Calculated properties

| Crystal | System | Method | Remark | min. E_seg, E(most stable segregation site) − E(most stable site in bulk Cu) [eV] |
|---|---|---|---|---|
| Ta-decorated Σ9 (221)[1-10] symmetric tilt grain boundary in fcc Cu | with 1.3 solute atoms per square nanometre | r2SCAN | this method missed its lab check | -0.31 |